Computed values

formula; space group; system; method; remark; result
GaSc₆N₇; C2/m; S-for-N substitution (S(N)) (site 4 of 4), 1/21 substitution; rev-vdW-DF2; -; "calculated widest gap in the density of states around EF 0.294 eV; calculated occupied-unoccupied gap 0.000 eV"
Bi3Sb3Se2Te7; P3m1; As substituting for Te (site 3 of 7), 1 in 21; PBEsol+D3; -; "calculated widest gap in the density of states around EF 0.312 eV; calculated occupied-unoccupied gap 0.000 eV"
Sr3SbBr3; Pm-3m; Bi substituting for Sb, 1 in 4; r²SCAN; -; substitution energy E_sub 0.47 eV
Ga₃Fe₂(0001); P-3m1; thickness t = 9.8 Å; HSE; doubtful: it includes the strain energy of another functional's geometry; surface formation energy 1.63 J/m^2
PdTa; P4/nmm; In-for-Pd substitution (In(Pd)), 1/16 substitution; r²SCAN+SOC; -; DOS within ~0.4 eV of EF 0.635 states/eV per atom
PtEuGe₃(100); I4mm; thickness t = 8.9 Å; HSE; -; calculated VBM–CBM gap 0.00 eV
CdHg4SSe4; Imm2; (010) surface, 4.3 Å film; r²SCAN+D4; -; ionisation energy 5.62 eV
PdRhFe₂; P4/mmm; neutral antisite Rh on the Fe sublattice (Rh(Fe)), 32-atom simulation cell; r²SCAN; -; "avg. 1NN radial relaxation around the defect (+ outward, − inward) 0.005 Å; maximum atomic displacement in the host lattice 0.084 Å"
Zn₄PdY; F-43m; Ta-for-Y substitution (Ta(Y)), 1/4 substitution; OFR2; doubtful: it includes the strain energy of another functional's geometry; substitution energy E_sub 2.00 eV
V2MoFe; Fm-3m; (110) surface, 6.2 Å film; HISS+SOC; -; vacuum work function 4.78 eV
Au₅Ag₃Li₃; Cm; -; r²SCAN; -; "mean separation ⟨d⟩ between gold and its 12 closest neighbors 2.855 Å; mean separation ⟨d⟩ between silver and its 12 closest neighbors 2.857 Å"
Bi2Sb4Se4Te5; Cm; sheet, 1 layer; r²SCAN; doubtful; ionisation energy 5.14 eV
Zr₃SiS₈; P-3m1; -; r²SCAN+D3(BJ); -; "elastic stiffness coefficient c33 33.41 GPa; elastic stiffness coefficient c44 8.92 GPa; ΔH_mix relative to SiS₂ (P-3m1) and ZrS₂ (P-3m1) 97.43 meV atom⁻¹; VRH Poisson's ratio 0.239"
Ni₃Co(11-20); P-6m2; thickness t = 6.1 Å; r²SCAN; -; "DOS within ~0.2 eV of EF 0.997 states/eV per atom; spin polarization near the Fermi level -72.96 %; largest atomic spin magnetic moment 2.142 μB"
Pd₂La₂PAsO₂; P4mm; Sn-for-As substitution (Sn(As)), 1/4 substitution; r²SCAN; -; DOS within ~0.4 eV of EF 0.344 states/eV per atom
Al₄Ag₂Ni(100); I4mm; thickness t = 7.1 Å; GGA-PBEsol; doubtful: the cells may differ in a second way, such as a distortion that only some of them made, so their differences needn't come from the stated change; DOS within ~0.2 eV of EF 0.373 states/eV per atom